Computed values

Within DFT-LDA, S2SeZn3 (R3m) (+4.5% biaxial strain in the (0001) plane) is found to have a calculated smallest direct gap of 1.247 eV.

Within DD-r²SCANH, Br3HgLi (C2/m) is found to have a calculated smallest direct gap of 4.069 eV.